* Al3As2In3P4 (P3m1): GFN1-xTB (tight binding) Voigt–Reuss–Hill shear modulus 23.04 GPa, modulus of elasticity (Hill average) 61.87 GPa, elastic stiffness coefficient c11 97.69 GPa, elastic stiffness coefficient c12 53.98 GPa, elastic stiffness coefficient c13 43.79 GPa, elastic stiffness coefficient c33 111.4 GPa
* Hf3C2N (P-3m1): PET-OMat-S (machine-learned potential) Voigt–Reuss–Hill shear modulus 176.1 GPa, modulus of elasticity (Hill average) 425.2 GPa, elastic stiffness coefficient c11 478.2 GPa, elastic stiffness coefficient c12 124.5 GPa, elastic stiffness coefficient c13 128.4 GPa, elastic stiffness coefficient c33 461.4 GPa
* Cd3Mg3S2Te4 (P3m1): PET-OMat-S (machine-learned potential) Voigt–Reuss–Hill shear modulus 13.10 GPa, modulus of elasticity (Hill average) 35.32 GPa, elastic stiffness coefficient c11 57.34 GPa, elastic stiffness coefficient c12 31.57 GPa, elastic stiffness coefficient c13 26.51 GPa, elastic stiffness coefficient c33 64.46 GPa
* Ag2GaInO4 (P-31m): MACE-MPA-0 (machine-learned potential) Voigt–Reuss–Hill shear modulus 40.70 GPa, modulus of elasticity (Hill average) 109.1 GPa, highest Gamma-point phonon wavenumber of the calculated cell 598.7 1/cm, energy difference ΔE with respect to the P-3m1 ordered configuration -22.77 meV per atom, Poisson's ratio from the Hill-averaged bulk and shear moduli 0.340, aggregate compressional wave velocity VP 4.919 km s⁻¹
* HgPt2Sn4 (R-3m): PET-OMAD-S (machine-learned potential) Voigt–Reuss–Hill shear modulus 19.37 GPa, modulus of elasticity (Hill average) 53.90 GPa, elastic stiffness coefficient c11 107.1 GPa, elastic stiffness coefficient c12 69.58 GPa, elastic stiffness coefficient c13 62.43 GPa, elastic stiffness coefficient c33 147.1 GPa
* BaTeH6 (C2): PET-MAD-S 1.6 (machine-learned potential) Voigt–Reuss–Hill shear modulus 10.59 GPa, modulus of elasticity (Hill average) 26.78 GPa, Poisson's ratio from the Hill-averaged bulk and shear moduli 0.264, aggregate compressional wave velocity VP 2.869 km s⁻¹, polycrystalline shear wave velocity 1.624 km s⁻¹, ΘD (elastic) 223.1 K
* Hf7P3 (P63mc): PET-OMat-S (machine-learned potential) Voigt–Reuss–Hill shear modulus 34.97 GPa, modulus of elasticity (Hill average) 96.57 GPa, elastic stiffness coefficient c11 191.1 GPa, elastic stiffness coefficient c12 127.2 GPa, elastic stiffness coefficient c13 113.2 GPa, elastic stiffness coefficient c33 146.6 GPa
* C2La (C2/c): PET-OMat-S (machine-learned potential) Voigt–Reuss–Hill shear modulus 31.25 GPa, modulus of elasticity (Hill average) 82.96 GPa, Poisson's ratio from the Hill-averaged bulk and shear moduli 0.328, aggregate compressional wave velocity VP 4.824 km s⁻¹, polycrystalline shear wave velocity 2.443 km s⁻¹, ΘD (elastic) 315.7 K
* AsBa2Bi2Ca2PZn2 (Cm): MACE-MPA-0+D3(BJ) (machine-learned potential) Voigt–Reuss–Hill shear modulus 24.87 GPa, modulus of elasticity (Hill average) 62.71 GPa, Poisson's ratio from the Hill-averaged bulk and shear moduli 0.261, aggregate compressional wave velocity VP 3.615 km s⁻¹, polycrystalline shear wave velocity 2.056 km s⁻¹, ΘD (elastic) 222.8 K
* ordered Ta0.6Nb0.4C (Immm): PET-OMat-S (machine-learned potential) Voigt–Reuss–Hill shear modulus 171.8 GPa, modulus of elasticity (Hill average) 433.8 GPa, Poisson's ratio from the Hill-averaged bulk and shear moduli 0.262, aggregate compressional wave velocity VP 6.787 km s⁻¹, polycrystalline shear wave velocity 3.852 km s⁻¹, ΘD (elastic) 568.0 K
* ordered Cs0.5K2.5As (P3m1): r²SCAN Voigt–Reuss–Hill shear modulus 6.19 GPa, modulus of elasticity (Hill average) 16.19 GPa, elastic stiffness coefficient c11 24.34 GPa, elastic stiffness coefficient c12 12.49 GPa, elastic stiffness coefficient c13 6.22 GPa
* Au2SbSn (P4/mmm): SevenNet-l3i5 (machine-learned potential) Voigt–Reuss–Hill shear modulus 12.12 GPa, modulus of elasticity (Hill average) 34.49 GPa, elastic stiffness coefficient c11 89.99 GPa, elastic stiffness coefficient c12 76.05 GPa, elastic stiffness coefficient c13 57.71 GPa, elastic stiffness coefficient c33 110.0 GPa